Ta2Cr3Ru (R-3m) by PET-OMat-S (machine-learned potential) => average volume per atom 14.2 A^3/atom
C4H5N3O5 (P-1), at 2 GPa by HISS => calculated Eg (direct) 3.959 eV